Calculated properties

Bi$_{2}$PrO$_{4}$Br (space group P4/mmm), at 300 K | r2SCAN | median group velocity of heat-carrying phonons along the direction of highest thermal conductivity 1.8 km s⁻¹ | median relaxation time of heat-carrying phonons along the highest-κ direction 14 ps
InTeO$_{3}$F (space group P2$_{1}$/c), at 300 K | r²SCAN+rVV10 | median group velocity of heat-carrying phonons along the direction of highest thermal conductivity 1.6 km s⁻¹ | median relaxation time of heat-carrying phonons along the highest-κ direction 11 ps
Pd$_{3}$NiCaO$_{8}$ (space group R-3m), at 300 K | r²SCAN+U | median speed of heat-carrying phonons along the lowest-κ direction 1.9 km s⁻¹ | median relaxation time τ of the heat carriers in the most thermally resistive direction 29 ps
Ca$_{3}$BN$_{3}$ (space group P4/mmm), at 300 K | r2SCAN | median group velocity of heat-carrying phonons along the direction of highest thermal conductivity 2.9 km s⁻¹ | median relaxation time of heat-carrying phonons along the highest-κ direction 5.5 ps
TmSeO$_{3}$Cl (space group Pnma), at 300 K | r2SCAN | median speed of heat-carrying phonons along the lowest-κ direction 1.4 km s⁻¹ | median relaxation time τ of the heat carriers in the most thermally resistive direction 10 ps
PrSbO$_{4}$ (space group P2$_{1}$/c), at 300 K | r2SCAN | median group velocity of heat-carrying phonons along the direction of highest thermal conductivity 2.7 km s⁻¹ | median relaxation time of heat-carrying phonons along the highest-κ direction 10 ps
Sn$_{5}$O$_{6}$ (space group P2$_{1}$/c), at 300 K | r²SCAN+rVV10 | median group velocity of heat-carrying phonons along the direction of highest thermal conductivity 1.6 km s⁻¹ | median relaxation time of heat-carrying phonons along the highest-κ direction 18 ps
Mn$_{3}$Mg$_{2}$O$_{8}$ (space group C2/m), at 300 K | r²SCAN+U | median group velocity of heat-carrying phonons along the direction of highest thermal conductivity 4.1 km s⁻¹ | median relaxation time of heat-carrying phonons along the highest-κ direction 9.7 ps
InP$_{2}$S$_{6}$ (space group R3), at 600 K | r²SCAN+rVV10 | median speed of heat-carrying phonons along the lowest-κ direction 1.6 km s⁻¹ | median relaxation time τ of the heat carriers in the most thermally resistive direction 12 ps
CsAuPSeS2 (space group C2/m), at 300 K | r²SCAN+rVV10 | median speed of heat-carrying phonons along the lowest-κ direction 1.0 km s⁻¹ | median relaxation time τ of the heat carriers in the most thermally resistive direction 11 ps
RhF$_{4}$ (space group Fdd2), at 600 K | r2SCAN | median group velocity of heat-carrying phonons along the direction of highest thermal conductivity 2.2 km s⁻¹ | median relaxation time of heat-carrying phonons along the highest-κ direction 5.9 ps
CaAsP (space group Pm), at 300 K | r2SCAN | median group velocity of heat-carrying phonons along the direction of highest thermal conductivity 2.2 km s⁻¹ | median relaxation time of heat-carrying phonons along the highest-κ direction 5.6 ps